Co1 Hf1 Na2 O4 (space group C2/m, #12); DFT (PBE); energy of formation -2.12 eV/atom
CaMg2PBi (space group P3m1); DFT (PBEsol); energy of formation -0.71 eV/atom
Hf1 N4 O4 W2 Zr1 (space group Cm, #8); r2SCAN meta-GGA (remark: doubtful: it includes the strain energy of another functional's geometry); energy of formation -1.88 eV/atom
Cs1 Ni2 O3 (space group C2/m, #12); PBE+U; energy of formation -1.08 eV/atom
CdZnSi2S6 (space group R3); DFT (PBE) (remark: doubtful: it includes the strain energy of another functional's geometry); energy of formation -0.49 eV/atom
Al3 Bi1 O6 (space group Cm, #8); MACE-MPA-0 (machine-learned potential); energy of formation -2.51 eV/atom
cubic SrTiO₃ (space group Pm3̄m, #221); DFT (PBEsol); energy of formation -3.28 eV/atom; vs experiment: formation enthalpy -398.9 kcal/mol
Co1 Fe1 Ni2 (space group P4/mmm, #123); r2SCAN meta-GGA (remark: doubtful: it includes the strain energy of another functional's geometry); energy of formation -0.11 eV/atom
Pd3Ni5Si8 (space group Cm); DFT (PBEsol) (remark: doubtful: it includes the strain energy of another functional's geometry); energy of formation -0.55 eV/atom
Hf5 Li1 (space group P6̄2m, #189); SevenNet-0 (machine-learned potential); energy of formation 0.14 eV/atom
Al3 Si1 Ti4 (space group Cmmm, #65); PET-OMAD-S (machine-learned potential); energy of formation -0.48 eV/atom
Br6 Cd1 Cs2 Pb1 (space group Pmm2, #25); DFT-LDA; energy of formation -1.50 eV/atom
Ge3 Ni2 Pt4 (space group Amm2, #38); optB88-vdW (remark: doubtful: it includes the strain energy of another functional's geometry); energy of formation -0.32 eV/atom
Sn3Ge2C (space group P3m1); revPBE; energy of formation 0.42 eV/atom
Si8 Ta1 Ti3 (space group Cm, #8); r2SCAN meta-GGA; energy of formation -0.49 eV/atom
Cl3 K2 Na1 (space group P3̄m1, #164), 17% unlike-species pairs, P3̄m1 ordering; DFT (PBE); energy of formation -1.92 eV/atom